With DFT-PBE, we obtain for Zn5S4Te in R3m a formation energy of -0.62 eV/atom. Calculations on NbTiN2 in P-6m2 with DFT-PBE yield a formation energy of -1.33 eV/atom. With DFT-PBE, we obtain for Ba2ZrNbO6 in P4/mmm a formation energy of -3.06 eV/atom. With PET-OMAD-S (machine-learned potential), we obtain for Ti2Zr3N5 in R-3m a formation energy of -1.93 eV/atom.